When gaseous RhFCl2 (name: dichlorofluororhodium) is calculated with ωB97M-V//ωB97X-D3(BJ), the ground state multiplicity M is 3.
We ran ωB97M-V//ωB97X-D3(BJ) on gaseous Ni(dmap)⁻ (anion of: (1-dimethylamino-2-propoxo)nickel) (remark: a ground state's spin is unsure) and found that its ground state multiplicity M is 3.
We ran ωB97M-V//ωB97X-D3(BJ) on gaseous TiF2(OH)⁻ (anion of: difluoro(hydroxo)titanium) and found that its ground state multiplicity M is 1.
We ran ωB97M-V//ωB97X-D3(BJ) on gaseous Ti(OH)⁺ (cation of: hydroxotitanium) and found that its ground state multiplicity M is 3.
We ran ωB97M-V//ωB97X-D3(BJ) on gaseous B(NMe2)2⁺ (cation of: bis(dimethylamido)boron) and found that its ground state multiplicity M is 1.
When gaseous WSCl2⁺ (cation of: dichlorosulfidotungsten) is calculated with ωB97M-V//ωB97X-D3(BJ), the ground state multiplicity M is 2.
We ran ωB97M-V//ωB97X-D3(BJ) on gaseous NbO(OMe)2⁺ (cation of: dimethoxooxoniobium) and found that its ground state multiplicity M is 1.
When gaseous MoI2⁺ (cation of: molybdenum diiodide) is calculated with ωB97M-V//ωB97X-D3(BJ), the ground state multiplicity M is 4.
We ran ωB97M-V//ωB97X-D3(BJ) on gaseous Ta(OEt)2⁺ (cation of: diethoxotantalum) (remark: a ground state's spin is unsure; spin-contaminated) and found that its ground state multiplicity M is 1.
When gaseous Rh(O2CH)⁺ (cation of: (formato)rhodium) is calculated with ωB97M-V//ωB97X-D3(BJ), the ground state multiplicity M is 2.
When gaseous Mo(PhEt)(CO)⁺ (cation of: carbonyl(ethylbenzene)molybdenum) is calculated with ωB97M-V//ωB97X-D3(BJ), the ground state multiplicity M is 2.
We ran ωB97M-V//ωB97X-D3(BJ) on gaseous MoCp(OH)⁻ (anion of: (cyclopentadienyl)(hydroxo)molybdenum) and found that its ground state multiplicity M is 2.